According to DFT (PBE), cubic CsRbSnCl6 (space group F-43m, #216) has a bulk elastic modulus of 9 GPa. According to SevenNet-l3i5 (machine-learned potential), cubic Hf3ZrN4 (space group Pm-3m, #221) has a bulk elastic modulus of 258 GPa. At the DFT (PBE) level, Sn2SiGe (space group Imm2) shows a bulk elastic modulus of 48 GPa. According to DFT (PBE), Ta3Nb (space group Fm-3m) has a bulk elastic modulus of 192 GPa. According to DFT (PBE), cubic Ca6N2SbAs (space group Fm-3m, #225) has a bulk elastic modulus of 59 GPa. At the DFT (PBEsol) level, rhombohedral In3Al2P5 (space group R3m, #160) shows a bulk elastic modulus of 74 GPa. At the PET-OMat-S (machine-learned potential) level, monoclinic Ni2GeSi (space group P21, #4) shows a bulk elastic modulus of 144 GPa. At the PET-MAD-S 1.6 (machine-learned potential) level, cubic Mg3ZnSe4 (space group P-43m, #215) shows a bulk elastic modulus of 51 GPa. According to MACE-MPA-0 (machine-learned potential), monoclinic SrHfZnCd3Sb4 (space group Pm, #6) has a bulk elastic modulus of 46 GPa. According to SevenNet-l3i5 (machine-learned potential), rhombohedral Ga2CO (space group R3m, #160) has a bulk elastic modulus of 131 GPa. According to DFT (PBE), orthorhombic Lu2Sc3N5 (space group Immm, #71) has a bulk elastic modulus of 197 GPa. At the PBE+D3(BJ) level, Al4SbAs3 (space group P-43m) shows a bulk elastic modulus of 68 GPa. At the SevenNet-0 (machine-learned potential) level, MgZn3Cd2O6 (space group Cm) shows a bulk elastic modulus of 115 GPa. At the PET-OMat-S (machine-learned potential) level, orthorhombic Cs2PbSnI3Cl3 (space group Pmmm, #47) shows a bulk elastic modulus of 18 GPa. At the DFT (PBEsol) level, Zn2GeSiN4 (space group Pc) shows a bulk elastic modulus of 194 GPa. At the PET-OMAD-S (machine-learned potential) level, Tl3AsSe2S (space group Cm) shows a bulk elastic modulus of 23 GPa. At the DFT (PBE) level, hexagonal SnSiC2 (space group P63mc, #186) shows a bulk elastic modulus of 158 GPa. At the PET-MAD-S 1.6 (machine-learned potential) level, trigonal WMoN2 (space group P3m1, #156) shows a bulk elastic modulus of 240 GPa. According to PET-OMat-S (machine-learned potential), orthorhombic Co4Pt3Cu5 (space group Pmm2, #25) has a bulk elastic modulus of 176 GPa. According to DFT-LDA, trigonal GeSi3C3Sn (space group P3m1, #156) has a bulk elastic modulus of 145 GPa. According to DFT (PBEsol), rhombohedral In4GaP2As3 (space group R3m, #160) has a bulk elastic modulus of 61 GPa. According to PET-OMAD-S (machine-learned potential), tetragonal RuRhAl2 (space group P4/mmm, #123) has a bulk elastic modulus of 198 GPa. At the SevenNet-l3i5+D3(BJ) (machine-learned potential) level, AlIn3P2O10 (space group P1) shows a bulk elastic modulus of 65 GPa. At the MACE-MPA-0 (machine-learned potential) level, orthorhombic CoMg2Zn2O5 (space group Imm2, #44) shows a bulk elastic modulus of 156 GPa. At the PBE+D3(BJ) level, rhombohedral InGaSe2 (space group R3m, #160) shows a bulk elastic modulus of 29 GPa. At the DFT (PBEsol) level, cubic Sc (space group Fm-3m, #225) shows a bulk elastic modulus of 55 GPa. Experimentally, Sc (P63/mmc) has a bulk modulus of 57 GPa (293 K, adiabatic). At the PET-MAD-S 1.6 (machine-learned potential) level, monoclinic Cd3Mg4ZnS5Se3 (space group Cm, #8) shows a bulk elastic modulus of 56 GPa. According to MACE-MPA-0 (machine-learned potential), monoclinic In9Al2GaAs12 (space group Cm, #8) has a bulk elastic modulus of 54 GPa. At the MACE-MPA-0 (machine-learned potential) level, tetragonal Ba4Ru2TaNbO12 (space group I4/mmm, #139) shows a bulk elastic modulus of 156 GPa. According to PET-OMAD-S (machine-learned potential), tetragonal AgCu2AuSn2 (space group I4mm, #107) has a bulk elastic modulus of 96 GPa. According to PET-OMat-S (machine-learned potential), L12 FeCu3 (space group Pm-3m) (remark: not the ground state) has a bulk elastic modulus of 131 GPa. According to DFT (PBE), chalcopyrite AgInSe2 (space group I-42d) has a bulk elastic modulus of 45 GPa. Measurements on it find a bulk modulus of 42 GPa (chalcopyrite).